Calculated properties

PBE0-D3(BJ)//ωB97X-D3(BJ) run on gas-phase dissociative electron attachment e⁻ + InMe(OSiMe3) → In(OSiMe3) + CH3⁻ (remark: not checked against measurements) finished: thermochemical threshold Eth(0 K) = 0.66 eV
r2SCAN-D4//ωB97X-D3(BJ) run on gas-phase dissociative electron attachment e⁻ + ZrCl3(dmp) → ZrCl2(dmp) + Cl⁻, dmp: 3-dimethylaminopropyl (remark: not checked against measurements) finished: thermochemical threshold Eth(0 K) = 1.37 eV